First-principles data

When MoOCl3 adsorbed on the Mo(321) surface is calculated with RPBE//rev-vdW-DF2 (remark: the same calculation in rev-vdW-DF2 missed its lab check; some starts fell apart, so it may be short-lived), the adsorption energy E_ads (negative = bound) is -4.37 eV and the formation energy relative to Mo(s), HCl(g), H2O(g) and H2(g) is -5.01 eV.
When trimethyl(pyrrolidino)silane adsorbed on amorphous Al2O3 with 7.2 OH per nm² (molecular adsorbate, areal density 0.90 nm⁻²) is calculated with r2SCAN+rVV10 (remark: not checked against measurements; one small patch, and a learned potential made the glass; the surface is metastable, as it has a lower form; a bond of the surface opens), the adsorption energy (negative if bound) is -1.20 eV.